Compound; Case; Functional; Remark; Result
melt-quenched amorphous Al2HfO5; O-site vacancy (VO), site-averaged; DFT-r2SCAN; "the same calculation in HSE06 failed its lab check; a learned potential made the glass"; "trap level Et − Ev (2+/+) 3.47 eV; trap level Et − Ev (+/0) 3.39 eV; trap level Et − Ev (0/-) 4.33 eV; trap level Et − Ev (-/2-) 4.43 eV; trap level Et − Ev (2+/0) 3.43 eV; trap level Et − Ev (0/2-) 4.38 eV"
amorphous Co44Fe38Ta11Zr7; -; DFT-r2SCAN; "a learned potential made the glass; some cells are partly ordered; this method failed its lab check"; vibrational contribution to the thermal conductivity at 300 K 0.70 W m-1 K-1